Simulation summary

| crystal | system | method | remark | log10 of the equilibrium fractional coverage by the intact molecule, ignoring reactions (250 °C) |
|---|---|---|---|---|
| amorphous SiO2 with 4.1 OH per nm² | tris(acetylacetonato)iridium adsorbed on a full inhibitor layer of (dimethylamino)trimethylsilane (bound by SiMe3(NMe2) + H* → SiC3H9* + C2H7N; 2.8 per nm²), 1.45 nm² cell, gas at 10 Pa | transition-state theory on ωB97M-V//r2SCAN+rVV10 | not checked against measurements; crowded by its periodic images; one patch of a glass that a learned potential made; the slab has a lower form; with estimated vibrations | -6.3 |